Computed values

rev-vdW-DF2 run on gaseous Lu(bipy)(C6H9O2)3 (C6H9O2 has SMILES CCC(=O)C=C(C)[O-]), from the crystal with space group P21/c, 4 formula units per primitive cell, hypothetical packing copied from the Er analogue finished: dipole moment = 5.92 D, mean Lu-O bond length = 2.254 Å, mean Lu-N bond length = 2.519 Å
transition-state theory with Eckart tunneling on ωB97M-V//ωB97X-D3(BJ) run on protonolysis reaction Rh(CH2CHCH2)(CO)2 + CH3C(O)OH → Rh(CH3C(O)O)(CO)2 + CH3CHCH2 in the gas phase (remark: this method missed its lab check on rates; part of the path wasn't followed, so the barrier may be higher) finished: log10 of the rate constant in cm³ molecule⁻¹ s⁻¹ (100 °C, high-pressure limit) = -24.3, log10 of the rate constant in cm³ molecule⁻¹ s⁻¹ (200 °C, high-pressure limit) = -22.5, log10 of the rate constant in cm³ molecule⁻¹ s⁻¹ (300 °C, high-pressure limit) = -21.3, log10 of the rate constant in cm³ molecule⁻¹ s⁻¹ (400 °C, high-pressure limit) = -20.4
LC-ωPBE-D3(BJ)/SMD//B3LYP-D4 run on aqueous cleavage of the Ge-O bond in Ge(GeH3)(OH)2-OGeH3 (cluster model of germanium's native oxide) by OH⁻, 3 further explicit waters, etchant at 1 mol/L, associative path (remark: this method missed its lab check; the change with temperature is unreliable) finished: log10 of the Eyring rate per bond in s⁻¹ (80 °C, 1 mol/L of etchant) = 5.1
rev-vdW-DF2 run on reaction SiI3* → SiI2* + I* on Ni-terminated δ-Ni2Si(100) (axes b < a < c) precovered with 13.4 Si per nm², 1.05 nm² cell (remark: not checked against measurements; the surface itself rearranges) finished: reaction energy (each species adsorbed separately) = -0.52 eV
DFT-PBEsol run on Al 3-atom cluster supported on TiN(111) with a complete F layer occupying the next layer of N sites, lowest form found, unreacted with the surface (remark: the same calculation in r2SCAN+rVV10 missed its lab check; the intact adatom is only metastable; rests on an intact structure that is metastable against reacting with the surface; an idealized termination) finished: binding energy per atom against isolated adatoms (positive if bound) = 0.36 eV, energy to detach one atom as an isolated adatom = 1.15 eV
r²SCAN on HSE06 geometries run on wurtzite aluminum nitride [P6_3mc, No. 186], Li_Al-Sc_Al associate, charge -1, spin 1/2, about Cs symmetry, nucleus: N with 3 Al at 1.84 to 1.89 Å, 1 Li at 1.98 Å and 1 Sc at 2.78 Å, 3.35 Å from the atom with the most spin (remark: in a test radical the isotropic part was over 25% off the all-electron value) finished: isotropic ¹⁴N hyperfine coupling a = 3.04 MHz, axial ¹⁴N hyperfine coupling b (A∥ = a + 2b) = 1.64 MHz
harmonic transition-state theory on rev-vdW-DF2 run on conversion of adsorbed CH3OH to adsorbed CH2OH plus adsorbed hydrogen on Ir(111) covered beforehand by 1.9 hfac per nm², 1.61 nm² cell, hfac: hexafluoroacetylacetonate (remark: this method missed its lab check on clean surfaces' barriers; any barrier to entering the layer is left out) finished: log10 of the reaction probability per collision from the gas (300 °C, if the layer doesn't block it) = -4.3
LDA on PBEsol geometries run on cubic trinickel silicide [Pm-3m, No. 221], chemical (antisite) disorder, long-range order parameter 0.74, where 1 is ordered and 0 random, begun with parallel moments finished: mean size of an atom's magnetic moment = 0.00 μB, largest size of an atom's magnetic moment = 0.14 μB
DFT-r2SCAN run on MgF2 [P42/mnm], rutile-type structure, in shear on (001) along [010], other stresses relaxed (remark: this method missed its lab check; the crystal gives way abruptly) finished: ideal shear strength (first peak of the true stress) = 17.0 GPa
r²SCAN with HSE06 band edges run on tausonite (strontium titanate), Ir_Sr (remark: a charge may not be stable) finished: zero phonon line (electron capture at charge +2) = 1.82 eV, relaxation energy (electron capture at charge +2) = 0.66 eV, mean phonon energy (electron capture at charge +2) = 76 meV, lower bound on the Huang Rhys factor (electron capture at charge +2) = 8.7, classical barrier to nonradiative capture (electron capture at charge +2) = 0.51 eV, emission width at 300 K (electron capture at charge +2) = 0.56 eV
DFT-r2SCAN run on tetragonal iridium oxide [P4_2/mnm, No. 136], migration of the beryllium interstitial (remark: not checked against measurements) finished: migration barrier (along [001]) = 1.00 eV, migration barrier (in all three dimensions) = 2.38 eV, solution energy at the highest saddle (against bulk Be) = -1.05 eV
r²SCAN+rVV10 run on GaEt3 adsorbed on Si(110), with one H on each top Si atom, coverage 0.80 per nm², intact finished: net Bader charge on the adsorbate = -0.03 e, vacuum level shift on adsorption = 0.06 eV
DFT-r2SCAN run on amorphous InGaZnO4, O atom (bonded to 2 In and 1 Ga; 2.97 Å from the defect) at an O vacancy holding one H (charge -1; as H on metal; the missing O was bonded to 1 In and 2 Ga; nearest metals Ga at 1.7 Å, Ga at 1.8 Å, In at 2.4 Å, Zn at 2.8 Å and Zn at 3.2 Å) (remark: not checked against measurements; a learned potential made the glass; metals trap two of the electrons, and in HSE06 such forms are almost never as stable as charge +1; without the cell's charged background, about 0.2 eV higher per unit of positive charge; with the core hole its sign may differ) finished: initial-state O 1s binding-energy shift (relative to its element's mean in the defect-free film) = -0.75 eV, initial-state O 1s binding-energy shift (relative to the same atom without the defect) = -0.17 eV
r²SCAN+rVV10 with HSE06 band edges run on monoclinic BiSbTe3 [P2/m, No. 10], Ni_i, an ordered alloy, with the pure elements as reservoirs (remark: an unsure finite-size correction; a lower state may be missing; not checked against measurements) finished: formation energy with Fermi level in mid gap = 0.76 eV, most stable charge with Fermi level in mid gap = 0.00 e
r²SCAN molecular dynamics run on initially adsorbate-free Al(100) slab with F added at an areal density of 3.1 nm⁻², recoil ejection of AlF from the surface, kick along the outward normal to the group AlF as a whole with ligands that it shared with its neighbours, which has 7 Al-Al and 1 F-Al bonds to the surface and whose Al lies 3.82 Å below the highest atom, 1.27 nm² cell at 0 K, one trajectory after a recoil of 5.907 eV, the departing fragment being the kicked atoms with any ligands that hung on them, less any that have broken away finished: greatest force pulling the departing fragment back = 2.60 eV/Å, rise of the departing fragment at the greatest force = 1.01 Å
rev-vdW-DF2//r²SCAN+rVV10 run on WCl5* on rutile TiO2(110) fluorinated with 5.2 on-top and 5.2 bridging F per nm², coverage 0.87 per nm², intact (remark: not checked against measurements; a self-trapped state could be lower; the gap nearly closes, so it's sensitive to the cell and method; depends on the slab's thickness; the surface is metastable, as it has a lower form) finished: adsorption energy (negative if bound) = -1.28 eV
DD-PBE0 on HSE06 geometries run on monoclinic hafnium oxide, F_O-Si_Hf associate, charge 0, spin 1/2, on the O site with 3 Hf at a mean 2.08 Å, about C1 symmetry, nucleus: Hf with 7 O at 2.03 to 2.24 Å, 3.48 Å from the atom with the most spin finished: net spin on the atom (in its Voronoi cell) = 0.006 electrons
G0W0@ωB97X-D3(BJ)//ωB97X-D3(BJ) run on gaseous Ta(NtBu)Br3, name: tribromo(tert-butylimido)tantalum (remark: not checked against measurements) finished: binding energy of occupied level 13 (counted from the highest, with levels of like energy grouped) = 18.1 eV, binding energy of occupied level 14 (counted from the highest, with levels of like energy grouped) = 22.6 eV, binding energy of occupied level 15 (counted from the highest, with levels of like energy grouped) = 23.2 eV, binding energy of occupied level 16 (counted from the highest, with levels of like energy grouped) = 23.7 eV, binding energy of occupied level 17 (counted from the highest, with levels of like energy grouped) = 27.0 eV
PBEsol with a finer k-mesh on r²SCAN+rVV10 geometries run on shorted capacitor of tetragonal (P4mm) BaTiO3 (001) on SrO-ended SrRuO3(001) and under TiN(001), 17 cation planes thick, ending in TiO2, cubic perovskite SrRuO3 and rock-salt TiN strained to fit the film, abrupt single-domain model, polarized away from the top interface, reached by spontaneous reversal from the opposite polarity (remark: the same calculation in HSE06 missed its lab check; the top electrode is strained by up to 6.1%; sensitive to spin; carriers spilled into the film in r2SCAN+rVV10, so barriers and fields reflect a pinned band edge, not the interface) finished: electron barrier (interface that the polarization points away from) = -0.01 eV, electron barrier (interface that the polarization points toward) = 0.05 eV, hole barrier (interface that the polarization points away from) = 1.83 eV, hole barrier (interface that the polarization points toward) = 1.78 eV
r²SCAN-D4//ωB97X-D3(BJ) run on entrance-channel complex for gas-phase formation of Ir(SiHF2)(CO)4 from IrH(CO)4 and SiF2 by insertion, singlet (remark: not checked against measurements) finished: enthalpy at 298 K relative to the separated reactants = -13.9 kJ/mol
PBEsol on HSE06 geometries run on 4H-silicon carbide [P6_3mc, No. 186], Be_C, 4H polytype, charge +3, spin 1/2, on the quasi-cubic site of C, about C1 symmetry, nucleus: Si with 4 C at 1.87 to 1.89 Å, 3.07 Å from the atom with the most spin (remark: the isotropic part lacks core polarization) finished: isotropic ²⁹Si hyperfine coupling a = -33.6 MHz, axial ²⁹Si hyperfine coupling b (A∥ = a + 2b) = -0.77 MHz
rev-vdW-DF2 run on α-cristobalite SiO2(101) with 4.9 single silanols per nm², band of the Hf-O stretch of OH bonded to Al and Hf (mixed with the Al-O stretch of OH bonded to Al and Hf; one mode per cell) at the reacting site after the step Hf-O-H* + AlMe3 → Hf-O-AlMe2* + CH4 (earlier: HfCl4 binds at O-H and loses Cl as HCl, then H2O replaces the grafted group's Cl with OH, releasing HCl (three times)), 1.6 nm² cell (remark: such values missed their lab check in r2SCAN+rVV10; the product may have lower forms) finished: harmonic wavenumber = 501 cm-1
PBEsol on HSE06 geometries run on wurtzite GaN [P63mc], Nb on Ga's site, charge +1, spin 1/2, about C1 symmetry, nucleus: Nb with 4 N at 1.98 to 2.05 Å, part of the defect and with the most spin finished: net spin on the atom (in its Voronoi cell) = 0.681 electrons
PBEsol ΔSCF on r²SCAN+rVV10 geometries run on clean (0001) surface of β-Si3N4, surface N atom (bonded to 2 Si, and to Al of the adsorbate; 0.4 Å below the adsorbate-free surface's top heavy atom; one of 3 alike) beside reacted AlMe2(OiPr) (split into Al (on N), 2 × CH3 (on Si) and C3H7O (on Si)), coverage 0.67 per nm² (remark: its lab check passed, but had no case like this; the surface is metastable, as it has a lower form; other products may be lower) finished: core-level N 1s binding energy (from the vacuum level of the adsorbate-free surface, calibrated to one measured line) = 402.59 eV, core-level N 1s binding-energy shift (relative to the substrate's own line) = -0.22 eV
rev-vdW-DF2 run on Ni/Si-terminated NiSi(010) with one Si atom 5.0 Å below the surface replaced by Nb, axes b < a < c finished: height of Nb above the clean surface's top atoms = -4.80 Å, displacement of Nb from the lattice site = 0.37 Å, distance from Nb to the nearest Ni = 2.41 Å, distance from Nb to the nearest Si = 2.74 Å, Bader charge of Nb = 1.16 e, largest displacement of a host atom = 0.46 Å
RPBE run on S diffusion along the coincidence interface of Ru(0001) with Si-terminated 3C-SiC(111), matched at 4:3 surface cells, rotated by 30°, SiC strained by 1.4% and 1.4% (remark: the same calculation in r2SCAN missed its lab check; an idealized interface) finished: migration barrier of the pair of substitutional S and a vacancy on Ru sites (along [2-1-10]) = 1.44 eV, migration barrier of the pair of substitutional S and a vacancy on Ru sites (along [01-10]) = 1.44 eV, migration barrier of the S interstitial or interstitialcy (along [2-1-10]) = 0.83 eV, migration barrier of the S interstitial or interstitialcy (along [01-10]) = 0.83 eV
DFT (LDA) run on polar orthorhombic (Pca21) Hf0.5Zr0.5O2 with Er on 6.25% of the cation sites and compensating vacancies on 1.56% of the O sites, (001) film at 0% biaxial strain, one quasi-random Hf15Zr15Er2O63 cell, lowest unconstrained path found for polarization reversal in 32 formula units (remark: not checked against measurements; the path passes a structure below both polar states) finished: switching barrier = 33.7 meV per formula unit
DFT-HSE06 run on interstitial H near the interface of SiO2 on 4H-SiC(1-100), 1.8 Å into the amorphous SiO2 from interface 2, bonded to 1 O at charge +1, bonded to 1 O at charge -1, Fermi level at the VBM of 4H-SiC, against H2 molecules (remark: one site in one model; involves a charge that breaks a bond of the interface's own; the H stays a proton, with its electrons on the stack's own atoms; not checked against measurements) finished: formation energy (charge 0) = -0.02 eV, formation energy (charge -1) = 1.48 eV
ωB97M-V//ωB97X-D3(BJ) run on gas-phase ion-pair formation e⁻ + Cu(nacnac)(NCMe) → Cu(NCMe)⁻ (as loosely held pieces) + nacnac⁺ (rearranged) + e⁻, NCMe: acetonitrile, nacnac: N,N'-dimethyl-2,4-pentanediiminato (remark: not checked against measurements) finished: thermochemical threshold energy at 0 K = 7.18 eV
HSE06 on r²SCAN geometries run on non-crystalline In2O3, O atom (bonded to 3 In; to 4 In without the defect; 3.65 Å from the defect) at an O vacancy holding two H (charge +2; as one H on metal and a hydroxyl; the missing O was bonded to 4 In; nearest metals In at 2.0 Å, In at 2.3 Å, In at 2.4 Å, In at 2.9 Å and In at 4.0 Å) (remark: such values missed their lab check; a learned potential made the glass; the sign means little, as η is near 1) finished: quadrupole coupling C_Q of ¹⁷O = -4.82 MHz
transition-state theory on rev-vdW-DF2//r²SCAN+rVV10 run on amorphous Al2O3 with a surface OH concentration of 7.2 per nm², reaction O-H* + InMe3 → O-InMe2* + CH4 (first ligand exchange), 1.11 nm² cell (remark: r2SCAN+rVV10 missed its lab check on barriers; one patch of a glass that a learned potential made) finished: log10 of the rate of crossing the barrier in s⁻¹ (from the gas at 1 Torr, per free site, 400 °C) = 3.9, log10 of the rate constant of crossing the barrier in s⁻¹ (from the adsorbed state, 100 °C) = 7.8, log10 of the rate constant of crossing the barrier in s⁻¹ (from the adsorbed state, 200 °C) = 8.9, log10 of the rate constant of crossing the barrier in s⁻¹ (from the adsorbed state, 300 °C) = 9.6, log10 of the rate constant of crossing the barrier in s⁻¹ (from the adsorbed state, 400 °C) = 10.0
DFT-r2SCAN run on extra Mn atom in organosilicate glass (SiCOH) whose bridges are one-quarter CH2, charge 0, mean over cells' lowest sites (remark: this method missed its lab check; the glass is a bond-switching model) finished: distance from Mn to its nearest atom = 1.68 Å